Relaxed structures from a DFT study of the reaction O-SnCl3* + H2O → O-SnCl2(OH)* + HCl (co-reactant's ligand exchange; following O-H* + SnCl4 → O-SnCl3* + HCl; the grafted Sn is bonded to one O and one OH of the surface) on hydroxylated rutile SnO2(110), with 4.7 terminal OH and 4.7 bridging OH per nm²

They can include metastable forms and reference structures, such as a clean host or a free molecule. Learned potentials proposed many of the starting structures, and made any amorphous part.

A slab (Cl3H25O109Sn49), relaxed in r2SCAN+rVV10 with the first 90 atoms held:
186
Lattice="11.7086 0 0 4.0184 10.9974 0 0 0 32.5" pbc="T T F"
H 0.828 0.143 6.004
H 3.453 1.976 6.006
H 6.062 3.806 6
H 8.692 5.643 6.003
H 11.317 7.475 6.007
H 13.927 9.304 6.001
O 2.922 1.295 6.444
O 5.537 3.125 6.444
O 8.164 4.962 6.444
O 10.786 6.794 6.445
O 13.402 8.622 6.445
O 4.319 10.459 6.444
H 6.565 1.755 6.693
H 9.187 3.588 6.692
H 11.807 5.422 6.694
H 2.718 7.256 6.695
H 5.341 9.089 6.694
H 7.963 10.921 6.693
O 7.095 1.01 7.107
O 9.716 2.843 7.107
O 12.337 4.676 7.109
O 3.249 6.51 7.108
O 5.871 8.343 7.108
O 8.492 10.176 7.108
O 9.669 0.12 8.24
O 12.29 1.953 8.241
O 3.202 3.786 8.242
O 5.824 5.619 8.24
O 8.445 7.452 8.241
O 11.066 9.284 8.242
Sn 2.659 1.777 8.392
Sn 5.279 3.61 8.392
Sn 7.901 5.443 8.391
Sn 10.522 7.275 8.392
Sn 13.143 9.109 8.392
Sn 4.056 10.942 8.392
Sn 8.5 1.793 8.464
Sn 11.122 3.626 8.466
Sn 2.034 5.459 8.466
Sn 4.655 7.292 8.465
Sn 7.277 9.125 8.466
Sn 9.898 10.958 8.466
O 4.719 1.633 8.638
O 7.339 3.466 8.635
O 9.961 5.299 8.638
O 12.582 7.132 8.639
O 3.494 8.965 8.635
O 6.116 10.798 8.637
O 7.262 0.776 9.745
O 9.883 2.609 9.745
O 12.504 4.442 9.746
O 3.417 6.274 9.745
O 6.038 8.107 9.745
O 8.659 9.94 9.746
O 11.658 0.071 10.449
O 2.571 1.904 10.45
O 5.192 3.738 10.449
O 7.813 5.571 10.449
O 10.434 7.403 10.45
O 13.055 9.236 10.45
Sn 1.314 0.911 11.747
O 5.114 1.058 11.712
Sn 3.936 2.744 11.747
O 7.735 2.891 11.712
Sn 6.556 4.577 11.747
O 10.356 4.724 11.713
Sn 9.178 6.41 11.747
O 12.977 6.557 11.713
Sn 11.799 8.243 11.747
O 3.89 8.39 11.713
Sn 14.42 10.076 11.748
O 6.511 10.223 11.714
Sn 7.173 0.905 11.802
Sn 9.794 2.737 11.802
Sn 12.415 4.57 11.802
Sn 3.328 6.403 11.802
Sn 5.949 8.236 11.802
Sn 8.57 10.069 11.803
O 9.226 0.759 11.857
O 11.847 2.592 11.857
O 2.76 4.425 11.858
O 5.381 6.258 11.858
O 8.002 8.091 11.858
O 10.623 9.924 11.857
O 2.657 1.782 13.054
O 5.278 3.615 13.054
O 7.899 5.448 13.054
O 10.52 7.281 13.055
O 13.141 9.114 13.055
O 4.054 10.947 13.054
O 9.742 2.807 13.848
O 12.366 4.642 13.848
O 3.278 6.473 13.847
O 5.905 8.307 13.847
O 7.121 0.969 13.851
O 8.525 10.136 13.852
O 9.642 0.163 15.048
O 3.176 3.834 15.047
O 5.794 5.66 15.041
Sn 11.695 0.018 15.105
Sn 2.608 1.853 15.099
O 12.262 1.997 15.052
Sn 5.229 3.682 15.101
Sn 7.847 5.514 15.092
Sn 4.621 7.343 15.146
Sn 10.476 7.351 15.093
O 8.421 7.494 15.059
Sn 13.095 9.184 15.101
O 11.041 9.33 15.054
Sn 5.842 0.012 15.17
O 4.665 1.698 15.187
Sn 8.461 1.841 15.158
O 7.286 3.528 15.182
Sn 11.086 3.679 15.154
O 9.907 5.365 15.192
Sn 13.711 5.515 15.157
O 12.534 7.199 15.181
O 3.445 9.03 15.191
Sn 7.247 9.18 15.161
O 6.062 10.863 15.19
O 9.829 2.68 16.448
O 12.453 4.527 16.447
O 5.98 8.179 16.441
O 7.203 0.854 16.464
O 3.361 6.373 16.461
O 8.599 10.024 16.47
O 7.753 5.619 17.144
O 10.415 7.471 17.148
O 11.605 0.134 17.166
O 2.53 1.977 17.152
O 5.145 3.804 17.158
O 13.024 9.298 17.163
O 10.305 4.779 18.236
O 5.057 1.111 18.288
O 7.685 2.954 18.272
O 12.932 6.627 18.278
O 6.43 10.269 18.268
Sn 1.285 0.969 18.428
Sn 3.908 2.794 18.442
Sn 6.525 4.618 18.445
Sn 9.155 6.44 18.37
Sn 11.773 8.3 18.441
O 3.874 8.468 18.353
Sn 7.111 0.975 18.532
Sn 9.749 2.796 18.504
Sn 12.368 4.647 18.503
Sn 3.284 6.476 18.526
Sn 5.919 8.294 18.488
Sn 14.385 10.126 18.454
O 9.181 0.796 18.646
O 11.828 2.654 18.626
O 5.361 6.292 18.64
O 7.994 8.106 18.588
Sn 8.5 10.137 18.55
O 2.734 4.471 18.662
O 10.593 9.956 18.684
O 11.693 0.05 19.752
O 2.681 1.763 19.777
O 5.31 3.582 19.8
O 7.956 5.427 19.802
O 10.548 7.218 19.795
O 13.174 9.073 19.807
H 5.836 2.84 20.23
H 8.493 4.661 20.186
H 11.099 6.447 20.182
H 13.705 8.333 20.23
H 3.162 1.03 20.253
O 9.495 3.323 20.441
O 12.055 5.162 20.438
O 6.876 1.492 20.47
O 3.058 6.974 20.467
O 5.952 8.505 20.523
O 8.147 10.472 20.471
H 4.335 10.836 20.657
H 8.976 2.655 20.912
H 11.541 4.481 20.896
H 6.413 0.819 20.992
H 2.606 6.284 20.97
H 9.388 7.779 21.046
H 5.286 7.978 20.995
H 8.099 6.95 21.356
O 8.604 7.731 21.633
Sn 7.289 9.488 21.994
Cl 1.535 0.16 22.317
Cl 6.218 7.922 23.431
Cl 8.912 10.347 23.469

A slab (Cl3H25O109Sn49), relaxed in r2SCAN+rVV10 with the first 90 atoms held:
186
Lattice="11.7086 0 0 4.0184 10.9974 0 0 0 32.5" pbc="T T F"
H 0.828 0.143 6.004
H 3.453 1.976 6.006
H 6.062 3.806 6
H 8.692 5.643 6.003
H 11.317 7.475 6.007
H 13.927 9.304 6.001
O 2.922 1.295 6.444
O 5.537 3.125 6.444
O 8.164 4.962 6.444
O 10.786 6.794 6.445
O 13.402 8.622 6.445
O 4.319 10.459 6.444
H 6.565 1.755 6.693
H 9.187 3.588 6.692
H 11.807 5.422 6.694
H 2.718 7.256 6.695
H 5.341 9.089 6.694
H 7.963 10.921 6.693
O 7.095 1.01 7.107
O 9.716 2.843 7.107
O 12.337 4.676 7.109
O 3.249 6.51 7.108
O 5.871 8.343 7.108
O 8.492 10.176 7.108
O 9.669 0.12 8.24
O 12.29 1.953 8.241
O 3.202 3.786 8.242
O 5.824 5.619 8.24
O 8.445 7.452 8.241
O 11.066 9.284 8.242
Sn 2.659 1.777 8.392
Sn 5.279 3.61 8.392
Sn 7.901 5.443 8.391
Sn 10.522 7.275 8.392
Sn 13.143 9.109 8.392
Sn 4.056 10.942 8.392
Sn 8.5 1.793 8.464
Sn 11.122 3.626 8.466
Sn 2.034 5.459 8.466
Sn 4.655 7.292 8.465
Sn 7.277 9.125 8.466
Sn 9.898 10.958 8.466
O 4.719 1.633 8.638
O 7.339 3.466 8.635
O 9.961 5.299 8.638
O 12.582 7.132 8.639
O 3.494 8.965 8.635
O 6.116 10.798 8.637
O 7.262 0.776 9.745
O 9.883 2.609 9.745
O 12.504 4.442 9.746
O 3.417 6.274 9.745
O 6.038 8.107 9.745
O 8.659 9.94 9.746
O 11.658 0.071 10.449
O 2.571 1.904 10.45
O 5.192 3.738 10.449
O 7.813 5.571 10.449
O 10.434 7.403 10.45
O 13.055 9.236 10.45
Sn 1.314 0.911 11.747
O 5.114 1.058 11.712
Sn 3.936 2.744 11.747
O 7.735 2.891 11.712
Sn 6.556 4.577 11.747
O 10.356 4.724 11.713
Sn 9.178 6.41 11.747
O 12.977 6.557 11.713
Sn 11.799 8.243 11.747
O 3.89 8.39 11.713
Sn 14.42 10.076 11.748
O 6.511 10.223 11.714
Sn 7.173 0.905 11.802
Sn 9.794 2.737 11.802
Sn 12.415 4.57 11.802
Sn 3.328 6.403 11.802
Sn 5.949 8.236 11.802
Sn 8.57 10.069 11.803
O 9.226 0.759 11.857
O 11.847 2.592 11.857
O 2.76 4.425 11.858
O 5.381 6.258 11.858
O 8.002 8.091 11.858
O 10.623 9.924 11.857
O 2.657 1.782 13.054
O 5.278 3.615 13.054
O 7.899 5.448 13.054
O 10.52 7.281 13.055
O 13.141 9.114 13.055
O 4.054 10.947 13.054
O 7.125 0.975 13.85
O 9.739 2.794 13.848
O 12.369 4.635 13.839
O 3.288 6.471 13.844
O 5.902 8.311 13.848
O 8.521 10.139 13.849
O 3.176 3.834 15.049
O 8.417 7.495 15.047
O 11.04 9.329 15.05
Sn 11.695 0.013 15.108
O 9.642 0.16 15.067
Sn 2.609 1.85 15.098
O 12.261 1.992 15.051
Sn 5.232 3.685 15.1
Sn 11.082 3.671 15.134
Sn 7.855 5.517 15.105
Sn 13.715 5.517 15.137
O 5.801 5.665 15.05
Sn 4.625 7.344 15.142
Sn 10.475 7.347 15.095
Sn 13.089 9.181 15.113
Sn 5.843 0.013 15.158
O 4.666 1.703 15.186
Sn 8.463 1.843 15.17
O 7.289 3.531 15.188
O 9.911 5.357 15.175
O 12.54 7.194 15.164
O 3.441 9.026 15.2
Sn 7.246 9.177 15.161
O 6.062 10.86 15.191
O 12.449 4.525 16.416
O 7.206 0.847 16.453
O 9.837 2.697 16.461
O 3.365 6.371 16.456
O 5.963 8.186 16.451
O 8.592 10.035 16.458
O 2.522 1.97 17.15
O 10.421 7.436 17.127
O 11.613 0.117 17.173
O 5.141 3.827 17.156
O 7.791 5.631 17.165
O 13.017 9.259 17.184
O 7.686 2.945 18.236
O 5.061 1.119 18.252
O 10.349 4.776 18.341
O 12.947 6.614 18.274
O 6.426 10.268 18.303
Sn 1.285 0.966 18.442
Sn 3.914 2.785 18.429
Sn 6.545 4.617 18.437
Sn 12.381 4.632 18.439
O 3.87 8.448 18.44
Sn 7.113 0.976 18.516
Sn 9.75 2.793 18.529
Sn 3.285 6.46 18.51
Sn 9.182 6.463 18.451
O 7.991 8.128 18.546
Sn 5.931 8.291 18.499
Sn 11.729 8.272 18.476
Sn 8.51 10.142 18.53
Sn 14.374 10.117 18.453
O 9.183 0.79 18.632
O 11.842 2.661 18.646
O 2.724 4.45 18.635
O 5.351 6.289 18.701
O 10.592 9.977 18.654
O 11.681 0.047 19.757
O 2.694 1.759 19.777
O 5.308 3.585 19.79
O 7.938 5.404 19.8
O 10.536 7.242 19.774
O 13.146 9.096 19.824
H 3.201 1.017 20.224
H 5.833 2.841 20.22
H 8.463 4.636 20.201
H 13.635 8.394 20.309
O 8.193 10.564 20.447
O 6.869 1.499 20.455
O 9.402 3.265 20.451
O 12.258 5.18 20.526
H 11.561 5.888 20.498
O 2.789 6.68 20.491
O 6.059 8.493 20.542
H 13.112 5.673 20.703
H 4.33 10.802 20.653
H 8.83 2.597 20.859
H 9.632 7.814 20.894
H 6.39 0.83 20.968
H 5.829 7.694 21.039
H 3.495 6.532 21.13
O 8.957 8.016 21.627
Sn 7.416 9.538 21.967
H 8.746 7.208 22.111
Cl 1.493 0 22.341
Cl 6.571 7.749 23.354
Cl 8.821 10.593 23.535

A slab (Cl3H25O109Sn49), relaxed in r2SCAN+rVV10 with the first 90 atoms held:
186
Lattice="11.7086 0 0 4.0184 10.9974 0 0 0 32.5" pbc="T T F"
H 0.828 0.143 6.004
H 3.453 1.976 6.006
H 6.062 3.806 6
H 8.692 5.643 6.003
H 11.317 7.475 6.007
H 13.927 9.304 6.001
O 2.922 1.295 6.444
O 5.537 3.125 6.444
O 8.164 4.962 6.444
O 10.786 6.794 6.445
O 13.402 8.622 6.445
O 4.319 10.459 6.444
H 6.565 1.755 6.693
H 9.187 3.588 6.692
H 11.807 5.422 6.694
H 2.718 7.256 6.695
H 5.341 9.089 6.694
H 7.963 10.921 6.693
O 7.095 1.01 7.107
O 9.716 2.843 7.107
O 12.337 4.676 7.109
O 3.249 6.51 7.108
O 5.871 8.343 7.108
O 8.492 10.176 7.108
O 9.669 0.12 8.24
O 12.29 1.953 8.241
O 3.202 3.786 8.242
O 5.824 5.619 8.24
O 8.445 7.452 8.241
O 11.066 9.284 8.242
Sn 2.659 1.777 8.392
Sn 5.279 3.61 8.392
Sn 7.901 5.443 8.391
Sn 10.522 7.275 8.392
Sn 13.143 9.109 8.392
Sn 4.056 10.942 8.392
Sn 8.5 1.793 8.464
Sn 11.122 3.626 8.466
Sn 2.034 5.459 8.466
Sn 4.655 7.292 8.465
Sn 7.277 9.125 8.466
Sn 9.898 10.958 8.466
O 4.719 1.633 8.638
O 7.339 3.466 8.635
O 9.961 5.299 8.638
O 12.582 7.132 8.639
O 3.494 8.965 8.635
O 6.116 10.798 8.637
O 7.262 0.776 9.745
O 9.883 2.609 9.745
O 12.504 4.442 9.746
O 3.417 6.274 9.745
O 6.038 8.107 9.745
O 8.659 9.94 9.746
O 11.658 0.071 10.449
O 2.571 1.904 10.45
O 5.192 3.738 10.449
O 7.813 5.571 10.449
O 10.434 7.403 10.45
O 13.055 9.236 10.45
Sn 1.314 0.911 11.747
O 5.114 1.058 11.712
Sn 3.936 2.744 11.747
O 7.735 2.891 11.712
Sn 6.556 4.577 11.747
O 10.356 4.724 11.713
Sn 9.178 6.41 11.747
O 12.977 6.557 11.713
Sn 11.799 8.243 11.747
O 3.89 8.39 11.713
Sn 14.42 10.076 11.748
O 6.511 10.223 11.714
Sn 7.173 0.905 11.802
Sn 9.794 2.737 11.802
Sn 12.415 4.57 11.802
Sn 3.328 6.403 11.802
Sn 5.949 8.236 11.802
Sn 8.57 10.069 11.803
O 9.226 0.759 11.857
O 11.847 2.592 11.857
O 2.76 4.425 11.858
O 5.381 6.258 11.858
O 8.002 8.091 11.858
O 10.623 9.924 11.857
O 2.657 1.782 13.054
O 5.278 3.615 13.054
O 7.899 5.448 13.054
O 10.52 7.281 13.055
O 13.141 9.114 13.055
O 4.054 10.947 13.054
O 9.742 2.806 13.848
O 12.367 4.64 13.848
O 3.276 6.472 13.845
O 5.905 8.31 13.845
O 7.119 0.97 13.853
O 8.525 10.139 13.853
O 3.177 3.834 15.046
O 5.797 5.661 15.045
O 11.04 9.33 15.05
Sn 11.694 0.018 15.103
O 9.641 0.162 15.05
Sn 2.608 1.854 15.098
O 12.262 1.996 15.053
Sn 5.23 3.682 15.1
Sn 7.85 5.516 15.098
Sn 4.621 7.342 15.137
Sn 10.474 7.352 15.096
O 8.419 7.495 15.052
Sn 13.092 9.183 15.101
Sn 5.84 0.01 15.174
O 4.665 1.698 15.189
Sn 8.461 1.841 15.157
O 7.288 3.53 15.187
Sn 11.086 3.678 15.153
O 9.909 5.365 15.188
Sn 13.71 5.514 15.157
O 12.533 7.198 15.182
O 3.443 9.029 15.191
Sn 7.249 9.183 15.16
O 6.062 10.863 15.189
O 9.828 2.681 16.447
O 12.452 4.525 16.447
O 5.981 8.177 16.431
O 7.201 0.855 16.465
O 3.366 6.369 16.455
O 8.597 10.024 16.478
O 2.533 1.977 17.149
O 10.403 7.479 17.146
O 11.606 0.132 17.164
O 5.147 3.799 17.158
O 7.769 5.629 17.157
O 13.015 9.299 17.162
O 5.055 1.105 18.309
O 7.684 2.953 18.27
O 10.306 4.779 18.25
O 12.944 6.623 18.27
O 3.868 8.467 18.338
O 6.428 10.268 18.26
Sn 1.286 0.971 18.423
Sn 3.909 2.792 18.444
Sn 6.529 4.62 18.435
Sn 9.166 6.453 18.409
Sn 11.771 8.293 18.444
Sn 14.381 10.126 18.446
Sn 7.112 0.972 18.53
Sn 9.749 2.798 18.502
Sn 12.371 4.646 18.502
Sn 3.287 6.472 18.517
Sn 5.91 8.297 18.468
O 9.181 0.797 18.642
O 11.826 2.651 18.624
O 5.365 6.295 18.635
O 7.978 8.108 18.609
Sn 8.5 10.129 18.569
O 2.741 4.468 18.655
O 10.588 9.958 18.694
O 11.692 0.048 19.746
O 2.679 1.758 19.775
O 5.314 3.587 19.798
O 7.946 5.419 19.819
O 10.587 7.204 19.766
O 13.18 9.075 19.804
H 3.163 1.009 20.235
H 5.84 2.847 20.229
H 8.486 4.645 20.191
H 11.121 6.449 20.175
H 13.713 8.337 20.225
O 9.474 3.309 20.445
O 12.1 5.122 20.449
O 6.894 1.494 20.473
O 3.078 6.975 20.463
O 5.881 8.51 20.514
O 8.07 10.49 20.482
H 4.303 10.856 20.662
H 8.931 2.638 20.887
H 11.592 4.43 20.896
H 6.45 0.812 20.998
H 2.626 6.284 20.966
H 5.194 7.983 20.959
H 7.968 6.881 21.257
O 8.444 7.682 21.541
Sn 7.17 9.487 21.963
Cl 1.524 0.228 22.353
H 8.912 7.476 22.362
Cl 6.049 7.975 23.449
Cl 8.912 10.06 23.466

A slab (Cl3H25O109Sn49), relaxed in r2SCAN+rVV10 with the first 90 atoms held:
186
Lattice="11.7086 0 0 4.0184 10.9974 0 0 0 32.5" pbc="T T F"
H 0.828 0.143 6.003
H 3.453 1.976 6.006
H 6.062 3.806 6
H 8.692 5.643 6.003
H 11.317 7.475 6.007
H 13.927 9.304 6.001
O 2.922 1.295 6.444
O 5.537 3.125 6.444
O 8.164 4.962 6.444
O 10.786 6.794 6.445
O 13.402 8.622 6.445
O 4.319 10.459 6.444
H 6.565 1.755 6.693
H 9.187 3.588 6.692
H 11.807 5.422 6.694
H 2.718 7.256 6.695
H 5.341 9.089 6.694
H 7.963 10.921 6.693
O 7.095 1.01 7.107
O 9.716 2.843 7.107
O 12.337 4.676 7.109
O 3.249 6.51 7.108
O 5.871 8.343 7.108
O 8.492 10.176 7.108
O 9.669 0.12 8.24
O 12.29 1.953 8.241
O 3.202 3.786 8.242
O 5.824 5.618 8.24
O 8.445 7.452 8.241
O 11.066 9.284 8.242
Sn 2.659 1.777 8.392
Sn 5.279 3.61 8.392
Sn 7.901 5.443 8.391
Sn 10.522 7.275 8.392
Sn 13.143 9.109 8.392
Sn 4.056 10.942 8.392
Sn 8.5 1.793 8.464
Sn 11.122 3.626 8.466
Sn 2.034 5.459 8.466
Sn 4.655 7.292 8.465
Sn 7.277 9.125 8.466
Sn 9.898 10.958 8.466
O 4.719 1.633 8.638
O 7.339 3.466 8.635
O 9.961 5.299 8.638
O 12.582 7.132 8.638
O 3.494 8.965 8.635
O 6.116 10.798 8.637
O 7.262 0.776 9.745
O 9.883 2.609 9.745
O 12.504 4.442 9.746
O 3.417 6.274 9.746
O 6.038 8.107 9.745
O 8.659 9.94 9.746
O 11.658 0.071 10.449
O 5.192 3.738 10.449
O 7.813 5.57 10.449
O 2.571 1.904 10.45
O 10.434 7.403 10.45
O 13.056 9.236 10.45
Sn 1.314 0.911 11.747
O 5.114 1.058 11.712
Sn 3.936 2.744 11.747
O 7.735 2.891 11.712
Sn 6.556 4.577 11.747
O 10.356 4.724 11.713
Sn 9.178 6.41 11.747
O 12.977 6.557 11.713
Sn 11.799 8.243 11.747
O 3.89 8.39 11.713
Sn 14.42 10.076 11.748
O 6.511 10.223 11.714
Sn 7.173 0.904 11.802
Sn 9.794 2.737 11.802
Sn 12.415 4.57 11.802
Sn 3.328 6.403 11.802
Sn 5.949 8.236 11.802
Sn 8.57 10.069 11.802
O 9.226 0.759 11.857
O 11.847 2.592 11.857
O 2.76 4.425 11.858
O 5.381 6.258 11.858
O 8.002 8.091 11.858
O 10.623 9.924 11.857
O 2.657 1.782 13.054
O 5.278 3.615 13.054
O 7.899 5.448 13.054
O 10.52 7.28 13.054
O 13.141 9.114 13.054
O 4.054 10.947 13.054
O 9.749 2.796 13.849
O 12.371 4.633 13.847
O 3.278 6.468 13.847
O 5.903 8.305 13.842
O 8.53 10.135 13.848
O 7.13 0.967 13.851
O 5.797 5.659 15.048
Sn 11.7 0.014 15.1
O 9.645 0.159 15.062
Sn 2.613 1.851 15.098
O 12.266 1.994 15.067
Sn 5.234 3.679 15.104
O 3.18 3.831 15.059
Sn 7.85 5.512 15.104
Sn 4.622 7.339 15.142
Sn 10.473 7.345 15.098
O 8.418 7.495 15.058
Sn 7.248 9.18 15.146
Sn 13.095 9.178 15.099
O 11.04 9.326 15.059
Sn 5.849 0.012 15.16
O 4.669 1.695 15.18
Sn 8.466 1.839 15.163
O 7.29 3.526 15.182
Sn 11.085 3.677 15.154
O 9.907 5.362 15.176
Sn 13.71 5.51 15.16
O 12.532 7.194 15.176
O 3.446 9.026 15.185
O 6.068 10.862 15.176
O 12.442 4.531 16.446
O 5.981 8.192 16.431
O 7.192 0.862 16.465
O 9.814 2.702 16.453
O 3.362 6.373 16.458
O 8.591 10.043 16.461
O 10.399 7.443 17.15
O 11.642 0.104 17.158
O 2.564 1.944 17.157
O 5.168 3.777 17.159
O 7.767 5.607 17.163
O 13.026 9.27 17.155
O 10.302 4.769 18.265
O 12.944 6.618 18.282
O 6.445 10.267 18.294
Sn 1.292 0.965 18.424
O 5.091 1.116 18.388
Sn 3.911 2.798 18.449
O 7.67 2.921 18.37
Sn 9.151 6.436 18.432
Sn 11.769 8.269 18.431
O 3.879 8.458 18.36
Sn 14.395 10.109 18.426
O 9.226 0.784 18.54
Sn 7.145 0.941 18.537
Sn 9.756 2.787 18.515
Sn 6.523 4.607 18.464
Sn 12.361 4.645 18.507
Sn 3.295 6.456 18.523
Sn 5.926 8.289 18.471
Sn 8.521 10.128 18.523
O 11.841 2.639 18.605
O 2.715 4.46 18.617
O 5.373 6.308 18.613
O 7.993 8.116 18.607
O 10.589 9.926 18.639
O 11.69 0.042 19.763
O 2.681 1.744 19.801
O 5.191 3.717 19.764
O 7.933 5.404 19.8
O 10.549 7.232 19.791
O 13.17 9.081 19.798
H 3.209 0.999 20.203
H 8.455 4.678 20.241
H 11.073 6.489 20.219
H 13.697 8.346 20.223
O 9.56 3.25 20.467
O 12.097 5.114 20.455
O 3.068 6.94 20.47
O 5.912 8.538 20.519
O 8.148 10.497 20.458
O 7.248 1.03 20.55
H 4.314 10.684 20.617
H 5.362 3.303 20.713
H 7.174 0.139 20.913
H 9.078 2.548 20.927
H 11.557 4.437 20.891
H 2.566 6.258 20.938
H 5.281 7.94 20.951
H 6.297 1.927 21.518
O 5.707 2.618 21.927
Sn 7.283 9.548 21.926
H 5.039 2.124 22.421
Cl 5.246 10.549 22.628
Cl 7.864 7.427 22.66
Cl 8.582 10.784 23.5

A slab (Cl2H24O109Sn49), relaxed in r2SCAN+rVV10 with the first 90 atoms held:
184
Lattice="11.7086 0 0 4.0184 10.9974 0 0 0 32.5" pbc="T T F"
H 0.828 0.143 6.004
H 3.453 1.976 6.006
H 6.062 3.806 6
H 8.692 5.643 6.003
H 11.317 7.475 6.007
H 13.927 9.304 6.001
O 2.922 1.295 6.444
O 5.537 3.125 6.444
O 8.164 4.962 6.444
O 10.786 6.794 6.445
O 13.402 8.622 6.445
O 4.319 10.459 6.444
H 6.565 1.755 6.693
H 9.187 3.588 6.692
H 11.807 5.422 6.694
H 2.718 7.256 6.695
H 5.341 9.089 6.694
H 7.963 10.921 6.693
O 7.095 1.01 7.107
O 9.716 2.843 7.107
O 12.337 4.676 7.109
O 3.249 6.51 7.108
O 5.871 8.343 7.108
O 8.492 10.176 7.108
O 9.669 0.12 8.24
O 12.29 1.953 8.241
O 3.202 3.786 8.242
O 5.824 5.619 8.24
O 8.445 7.452 8.241
O 11.066 9.284 8.242
Sn 2.659 1.777 8.392
Sn 5.279 3.61 8.392
Sn 7.901 5.443 8.391
Sn 10.522 7.275 8.392
Sn 13.143 9.109 8.392
Sn 4.056 10.942 8.392
Sn 8.5 1.793 8.464
Sn 11.122 3.626 8.466
Sn 2.034 5.459 8.466
Sn 4.655 7.292 8.465
Sn 7.277 9.125 8.466
Sn 9.898 10.958 8.466
O 4.719 1.633 8.638
O 7.339 3.466 8.635
O 9.961 5.299 8.638
O 12.582 7.132 8.639
O 3.494 8.965 8.635
O 6.116 10.798 8.637
O 7.262 0.776 9.745
O 9.883 2.609 9.745
O 12.504 4.442 9.746
O 3.417 6.274 9.745
O 6.038 8.107 9.745
O 8.659 9.94 9.746
O 11.658 0.071 10.449
O 2.571 1.904 10.45
O 5.192 3.738 10.449
O 7.813 5.571 10.449
O 10.434 7.403 10.45
O 13.055 9.236 10.45
Sn 1.314 0.911 11.747
O 5.114 1.058 11.712
Sn 3.936 2.744 11.747
O 7.735 2.891 11.712
Sn 6.556 4.577 11.747
O 10.356 4.724 11.713
Sn 9.178 6.41 11.747
O 12.977 6.557 11.713
Sn 11.799 8.243 11.747
O 3.89 8.39 11.713
Sn 14.42 10.076 11.748
O 6.511 10.223 11.714
Sn 7.173 0.905 11.802
Sn 9.794 2.737 11.802
Sn 12.415 4.57 11.802
Sn 3.328 6.403 11.802
Sn 5.949 8.236 11.802
Sn 8.57 10.069 11.803
O 9.226 0.759 11.857
O 11.847 2.592 11.857
O 2.76 4.425 11.858
O 5.381 6.258 11.858
O 8.002 8.091 11.858
O 10.623 9.924 11.857
O 2.657 1.782 13.054
O 5.278 3.615 13.054
O 7.899 5.448 13.054
O 10.52 7.281 13.055
O 13.141 9.114 13.055
O 4.054 10.947 13.054
O 9.746 2.805 13.849
O 12.368 4.638 13.849
O 3.275 6.468 13.845
O 5.901 8.307 13.841
O 8.527 10.141 13.847
O 7.124 0.973 13.85
O 5.796 5.661 15.044
O 8.421 7.497 15.046
Sn 11.694 0.017 15.104
O 9.641 0.162 15.052
Sn 2.608 1.851 15.1
O 12.264 1.995 15.056
Sn 5.23 3.681 15.098
O 3.176 3.831 15.053
Sn 7.851 5.517 15.098
Sn 4.618 7.339 15.138
Sn 10.474 7.349 15.102
Sn 7.248 9.18 15.143
Sn 13.094 9.183 15.107
O 11.041 9.329 15.057
Sn 5.845 0.012 15.161
O 4.665 1.696 15.184
Sn 8.465 1.843 15.159
O 7.288 3.53 15.185
Sn 11.088 3.678 15.158
O 9.91 5.364 15.185
Sn 13.708 5.512 15.159
O 12.533 7.198 15.185
O 3.444 9.027 15.187
O 6.064 10.861 15.187
O 5.982 8.185 16.424
O 7.201 0.853 16.459
O 9.831 2.681 16.451
O 12.451 4.529 16.454
O 3.358 6.372 16.455
O 8.594 10.026 16.459
O 7.769 5.636 17.149
O 11.613 0.123 17.162
O 2.533 1.96 17.158
O 5.149 3.791 17.152
O 10.403 7.466 17.157
O 13.027 9.293 17.172
O 5.053 1.106 18.299
O 7.688 2.944 18.263
O 10.307 4.779 18.26
O 12.943 6.624 18.293
O 3.878 8.463 18.347
O 6.436 10.26 18.306
Sn 1.277 0.962 18.433
Sn 3.905 2.794 18.437
Sn 6.535 4.612 18.427
Sn 9.156 6.446 18.432
Sn 11.77 8.291 18.448
Sn 7.118 0.972 18.521
Sn 9.752 2.796 18.511
Sn 12.366 4.648 18.515
Sn 3.288 6.472 18.517
Sn 5.923 8.274 18.457
Sn 8.512 10.127 18.527
Sn 14.395 10.126 18.464
O 9.186 0.792 18.641
O 11.832 2.648 18.624
O 5.36 6.282 18.602
O 7.989 8.119 18.601
O 2.739 4.467 18.655
O 10.592 9.959 18.677
O 11.707 0.038 19.77
O 2.682 1.756 19.797
O 5.308 3.583 19.79
O 7.929 5.407 19.782
O 10.55 7.241 19.794
O 13.178 9.077 19.814
H 3.217 1.023 20.208
H 5.834 2.846 20.221
H 8.455 4.674 20.216
H 11.074 6.5 20.223
H 13.709 8.347 20.241
O 6.884 1.479 20.465
O 9.501 3.274 20.456
O 12.098 5.116 20.461
O 3.107 6.964 20.472
O 5.921 8.411 20.5
O 8.165 10.503 20.469
H 4.404 10.73 20.661
H 8.958 2.603 20.896
H 11.563 4.436 20.897
H 5.161 7.954 20.897
H 6.397 0.804 20.959
H 2.645 6.275 20.968
Sn 7.062 9.655 21.854
O 5.208 10.441 21.959
H 1.172 0.142 22.625
Cl 7.822 7.684 22.815
Cl 3.768 0.167 23.539
